Computed values

* initially clean Rh(111) after adsorption of 1.3 I atoms per nm², removal of one surface atom as Rh(g), lateral cell area of 0.75 nm²: r2SCAN+rVV10 (remark: not checked against measurements; an upper bound; its electronic state is in doubt; r2SCAN+rVV10's magnetism here may be an artefact) removal energy at the easiest site found, with any ligands taken from the surface 6.98 eV
* zinc-blende ZnSe, carbon substituting for selenium (C$_\text{Se}$), q = -2: HSE06 (partly with r2SCAN force constants) + T-matrix (remark: not checked against measurements; the defect's scattering is probably a little low; a charged defect's resonance can depend on the cell's size) frequency of the lowest phonon-scattering resonance, sharp or broad, determined from scattering phase shifts 3.1 THz